Within HSE06, tetragonal CoIr2Ru [I4/mmm, tetragonal] is found to have a net magnetic moment μ of 0.58 μB per atom.